| formula | space group | theory | energy of formation [eV/atom] |
|---|---|---|---|
| Ni$_4$Mn$_5$F$_{18}$ | P321 | r²SCAN+U | -2.65 |
| CaFeF$_6$ | P$\bar{1}$ | r²SCAN+U | -2.90 |
| Hf$_4$Ir$_3$ | I$\bar{4}$3d | PBE | -0.63 |
| NaOsO$_3$ | R$\bar{3}$ | r²SCAN+rVV10 | -1.43 |
| Ra2P2PoS5 | P-1 | r²SCAN+rVV10 | -1.21 |
| RbAlTe$_2$ | I$\bar{4}$m2 | r²SCAN | -0.92 |
| NaInTe$_2$ | R$\bar{3}$m | PBE | -0.53 |
| Sr2RhC2 | P-3m1 | r²SCAN | -0.29 |
| thallium indium sulfide (TlInS$_2$) | I$\bar{4}$m2 | r²SCAN | -0.67 |
| La$_2$Ir$_3$Si$_3$ | I$\bar{4}$m2 | PBE | -0.98 |
| LaInGaH | P3m1 | r²SCAN | -0.59 |
| Lu$_2$Y$_6$Ge$_3$I$_8$ | P2/m | r²SCAN+rVV10 | -1.32 |
| ordered Rb$_{1.5}$Na$_{0.5}$WO$_4$ | P$\bar{3}$m1 | HSE06 | -2.18 |
| Ac$_2$PtO$_2$ | P$\bar{3}$m1 | HSE06 | -2.60 |
| Ge$_3$O$_4$F$_4$ | P2/m | r²SCAN+rVV10 | -2.17 |
| Sr$_2$MnAlAsO$_3$ | P4/nmm | r²SCAN | -2.42 |
| CoV$_2$Se$_4$ | C2/m | r²SCAN | -0.79 |
| molybdenum ferrite (Fe$_2$MoO$_4$) | P4$_1$22 | HSE06 | -1.68 |
| tetragonal sodium bismuth fluoride (NaBiF4) | P4/mmm | HSE06 | -2.60 |
| Tl3NpF8 | I4/mmm | r²SCAN | -2.80 |
| KFeSiO$_4$ | I$\bar{4}$ | r²SCAN+U | -2.42 |
| β-caesium chromium triiodide | Pbcn | PBE | -0.82 |
| Mn$_3$Ni$_3$As$_2$ | R3m | r²SCAN | -0.30 |
| FeMoBr2Cl4 | C2/c | r²SCAN+U+rVV10 | -1.05 |
| P$_2$O$_2$F$_4$ | P$\bar{1}$ | PBE+D3 | -2.24 |
| Sr$_2$FeOsO$_6$ | Fm$\bar{3}$m | r²SCAN+U | -2.30 |
| KNbO$_2$ | R$\bar{3}$m | r²SCAN | -2.30 |
| AlH$_3$TeO$_6$ | P6$_3$ | r²SCAN+rVV10 | -1.58 |
| tin hexathiohypodiphosphate (Sn$_2$P$_2$S$_6$) | Cc | r²SCAN+rVV10 | -0.41 |
| Cs$_2$TlSbI$_6$ | C2/m | r²SCAN | -1.04 |
| CaCrRhO$_4$ | P2$_1$/m | r²SCAN+U | -2.18 |
| NbVO$_2$ | R$\bar{3}$m | PBE | -1.98 |